crystal  space group  theory  remark  energy of mixing from SrCa2LaNi and BaCa2LaNi in the P4/mmm structure [meV/atom]
BaSrCa<sub>4</sub>La<sub>2</sub>Ni<sub>2</sub>  I4/mmm  WC  doubtful: it includes the strain energy of another functional's geometry  -0.977